HSE06 (our DFT code, free layers: 2, k points: 12, layers: 4) gives an O adlayer on a monolayer Al film on Ag(111) under an imposed strain of +3% an oxygen adsorption energy for the coverage step from 1/2 to 1 ML of -5.49 eV.

the mean of r²SCAN and BEEF-vdW predicts that oxygen adsorbed on Rh(111) strained by +2% has an O chemisorption energy at 1/4 ML of -2.00 eV, a differential E_ad of O (θ from 1/4 to 1/2 ML) of -1.64 eV, an oxygen adsorption energy for the coverage step from 1/2 to 1 ML of -0.98 eV, a change in surface work function upon adsorption of 1/4 ML of 0.49 eV, a vertical vibrational frequency of oxygen at a coverage of 1/4 monolayer of 429 cm⁻¹ and a swap energy of the two topmost layers of the oxygen-covered surface of 0.00 eV/atom.

BEEF-vdW (VASP, free layers: 2, k points: 12, layers: 4, spin orbit: False) predicts that the monolayer Rh/Ir(111) surface with adsorbed oxygen has an O chemisorption energy at 1/4 ML of -1.82 eV.

a tunnelling model on HSE06 with spin–orbit coupling gives selenium replacing silicon at site 1 (surrounded by 1 Ge and 3 Si) in atomic layer 4 of sample 4 of an amorphous Ti0.33(Si,Ge)0.67 contact on Si0.5Ge0.5 a log₁₀ of the contact resistance-area product in Ω·cm² of -9.39.

HSE06 (VASP, on relaxed structures, arrangements: 3, test path: True) gives the silicon migration pathway O–Si(IV)–O at the interface between (001) silicon and SiO2 (model A, around site 18, 144° and 154° Si–O–Si angles) an energy barrier for the hop of 2.01 eV.

the mean of r²SCAN and BEEF-vdW gives oxygen adsorbed on Os(0001) strained by -2% an O chemisorption energy at 1/4 ML of -2.40 eV, a differential E_ad of O (θ from 1/4 to 1/2 ML) of -1.99 eV and a swap energy of the two topmost layers of the oxygen-covered surface of 0.00 eV/atom.

HSE06 with spin–orbit coupling predicts that Sn for Si in plane 1 (site 2, with 2 Ti and 2 Si as neighbours) at a contact of amorphous Ti0.50Si0.50 on Si, sample 10 has an impurity segregation energy from the bulk of -0.69 eV and a Φ_Bn shift of 0.01 eV.

the mean of r²SCAN and BEEF-vdW predicts that oxygen adsorbed on Cu(111) strained by +9% has an O chemisorption energy at 1/4 ML of -2.02 eV, a differential E_ad of O (θ from 1/4 to 1/2 ML) of -0.97 eV, an oxygen adsorption energy for the coverage step from 1/2 to 1 ML of 0.43 eV, a change in surface work function upon adsorption of 1/4 ML of 0.90 eV and a swap energy of the two topmost layers of the oxygen-covered surface of 0.00 eV/atom.

BEEF-vdW (VASP, free layers: 3, k points: 16, layers: 6) gives the monolayer Mo/Au(111) surface with adsorbed oxygen an O chemisorption energy at 1/4 ML of -4.65 eV and a differential E_ad of O (θ from 1/4 to 1/2 ML) of -4.46 eV.

r²SCAN (VASP, relaxed) predicts that P for Si in plane 3 (site 1, with 4 Si as neighbours) at a contact of amorphous Ti0.33Si0.67 on Si, sample 3 has an impurity segregation energy from the bulk of -0.44 eV, a Φ_Bn shift of -0.750 eV and a change in volume relative to the undoped structure of -2.24 Å³.

kinetic Monte Carlo on the mean of r²SCAN and BEEF-vdW gives O/Ru(0001) at +2% strain after exposure to 30 L of O2 at 400 K an O coverage of 0.67 ML.

r²SCAN (our DFT code, unrelaxed, k points: 4) gives the aluminum dopant occupying germanium site 6, surrounded by 3 Ti, 1 Ge and 2 Si, in the film of an a-Ti0.33(Si,Ge)0.67-on-Si0.5Ge0.5 contact (sample 3) an impurity segregation energy from the bulk of -0.44 eV and a Φ_Bn shift of 0.042 eV.

HSE06 with spin–orbit coupling gives In for Si in plane 2 (site 4, with 1 Ti and 4 Si as neighbours) at a contact of amorphous Ti0.50Si0.50 on Si, sample 19 an impurity segregation energy from the bulk of -1.27 eV and a Φ_Bn shift of 0.340 eV.

PET-MAD (a learned potential) predicts that a Σ13(510) grain boundary in Mo with its tight atom taken out has an energy of segregation per defect of -2.64 eV, an interfacial energy of the grain boundary of 1.68 J/m² and a GB expansion e_GB of 0.153 Å.

r²SCAN (CP2K, on a learned potential's structure) predicts that the O–Si(IV)–O jump of calcium around site 110 (∠Si–O–Si = 150° and 144°) in model A of amorphous SiO2 strained by +2.0% has a formation energy referenced to the atom in crystalline Si of -0.71 eV and an energy barrier for the hop of 0 eV.

LDA (SIESTA, on a learned potential's structure, single-ζ) predicts that the (10-12) ruthenium grain boundary containing a substitutional oxygen impurity at its spacious site has a specific resistance of 0.603 fΩ m².

RPA (GPAW, free layers: 2, k points: 12, layers: 4) predicts that oxygen adsorbed on Pt(111) strained by +7% has an oxygen adsorption energy for the coverage step from 1/2 to 1 ML of -0.53 eV.

DFT (r2SCAN) gives the Sn-for-Si substitution in layer 1 of a-Co0.50Si0.50/Si interface sample 1 (site 2, NN: 3 Co + 4 Si) a change in volume relative to the undoped structure of 4.91 Å³, an energy change remaining after removal of the dopant of 0.00059 eV and a size of the volume change retained after the dopant is taken out of 0.15 Å³.

r²SCAN (VASP, unrelaxed, k points: 4) predicts that B substituting for Ge on the film side of the interface between Ge and amorphous Ti0.50Ge0.50 (sample 3, site 5, coordinated by 5 Ti and 3 Ge) has an impurity segregation energy from the bulk of -0.09 eV and a Φ_Bn shift of 0.013 eV.

PET-MAD (a learned potential) gives the Ir Σ27(115) GB with interstitial B at site 1 and with S and Si substituting for Ir at the expanded and compressed sites respectively an energy of segregation per defect of -1.35 eV, an interfacial energy of the grain boundary of -0.2 J/m² and a GB expansion e_GB of 1.23 Å.

CCSD(T) at the basis limit gives CO leaving (H3C)3Si-OCF an activation energy barrier of 0.670 eV and an E(products) − E(reactants) of -2.323 eV.

DFT (r2SCAN) gives Sb substituting for Ge in plane 4 (site 3, 1 Ge and 3 Si neighbors) at the a-Ti0.50(Si,Ge)0.50/Si0.5Ge0.5 interface, sample 6 a change in volume relative to the undoped structure of 7.87 Å³, an energy change remaining after removal of the dopant of 0.0028 eV and a size of the volume change retained after the dopant is taken out of 0.31 Å³.

BEEF-vdW (VASP) gives surface oxygen on a monolayer Pt film on Ru(0001) after 10 × 10⁻⁶ Torr·s of O2 at 450 K a differential E_ads(O) at final coverage of -0.30 eV and a mean ΔE_ads per adsorbed O atom of -0.25 eV.

DFT (r2SCAN) gives P for Ge in plane 4 (site 3, with 2 Ge and 2 Si as neighbours) at a contact of amorphous Ti0.50(Si,Ge)0.50 on Si0.5Ge0.5, sample 22 a change in volume relative to the undoped structure of -1.58 Å³, an energy change remaining after removal of the dopant of 0.00052 eV and a size of the volume change retained after the dopant is taken out of 0.24 Å³.

HSE06 (Psi4) gives the SiH(NH2) + H3Si–SH insertion reaction an insertion barrier relative to separated reactants of 14.25 kJ mol⁻¹.

r²SCAN (PySCF) gives the insertion of AlCl into H3Si-Cl an E(products) − E(reactants) of -154.09 kJ mol⁻¹.

r²SCAN (VASP, on a learned potential's structure, repeats: 2x1x1, spin orbit: False) gives one Mg atom moving from O to O past Sn (in place of Si⁴⁺) at the interface between (110) silicon and SiO2 (model A, Si-O-Si angles of 139° and 135° around site 20) a formation energy referenced to the atom in crystalline Si of -5.72 eV.

r²SCAN (VASP, on a learned potential's structure, cutoff ev: 450, grain ang: 15, mesh ang: 32, relaxed ang: 10) gives a Σ3(112) GB in Cu with S segregated to the large-volume substitutional site an energy of segregation per defect of -0.31 eV.

HSE06 (VASP, on relaxed structures, arrangements: 3) predicts that the (001) Si/SiO2 interface (model B) with boron diffusing along Si³⁺-Si³⁺-O (entry #2, Si-Si = 2.26 Å, Si-O-Si = 125°) has a formation energy referenced to the atom in crystalline Si of 4.13 eV.

DFT (r2SCAN) predicts that the Mo Σ7(123) GB with interstitial Cl at site 1 has a GB expansion e_GB of 0.964 Å and a specific resistance of 1.084 fΩ m².

the mean of r²SCAN and BEEF-vdW predicts that an O adlayer on a monolayer Re film on Pd(111) under an imposed strain of +4% has an O chemisorption energy at 1/4 ML of -4.06 eV, a differential E_ad of O (θ from 1/4 to 1/2 ML) of -3.69 eV and a swap energy of the two topmost layers of the oxygen-covered surface of 0.61 eV/atom.

PET-MAD (a learned potential) gives the second variant of the Σ11(332) rhodium grain boundary with sulfur in interstitial position 1 an energy of segregation per defect of -1.96 eV and a GB expansion e_GB of 0.438 Å.